Computed values

PBEsol run on Hg5Pb intermetallic (space group Pmmn), (130)-oriented surface finished: γ_surf = 0.30 J m⁻²